Computed values

Q: What does r2SCAN+rVV10 give for a Ti atom (in C11H19O2Ti; bonded to 2 O and 5 C, and to O of the surface) of the adsorbed product of the step O-Ti(C5Me5)(OMe)2* + H2O → O-Ti(C5Me5)(OH)(OMe)* + MeOH (earlier: Ti(C5Me5)(OMe)3 binds at O-H and loses OMe as MeOH) on anatase TiO₂(001) hydroxylated to 4.7 terminal OH groups/nm² (coverage = 0.78/nm2) (remark: the real surface's full reconstruction is left out; the product may have lower forms)?
A: The shortest bond length Ti-O is 1.78 Å, the longest bond length Ti-O is 2.00 Å, the shortest bond length Ti-C is 2.32 Å, the longest bond length Ti-C is 2.42 Å, the bond length Ti-O (to the surface) is 1.83 Å and the height above the adsorbate-free surface's top heavy atom is 1.4 Å.